At the DFT (r2SCAN) level, OsO2 on Si(001) shows an interface energy of -3.41 J/m².